Simulation summary

[r2SCAN+rVV10] Si(111) with one F on each top Si atom, etch step (*Si)3SiF + ClF(g) → (*Si)2SiF2 + *SiCl (ClF breaking the Si-Si back bond), surface unit cell of 1.15 nm²: ZPVE correction to the adsorption energy before reaction = 0.02 eV